Computed values

Compound & Space group & Theory & Result \\
\hline
Y$_3$GeC & Pm$\bar{3}$m, no. 221 & PET-MAD-S 1.6 (machine-learned potential) & volume per atom 22.2 Å^3/atom \\
V$_2$Co$_2$Au & P4/mbm, no. 127 & MACE-MPA-0 (machine-learned potential) & softest optical mode frequency at q = 0 (negative if unstable) 67.27 cm^-1 \\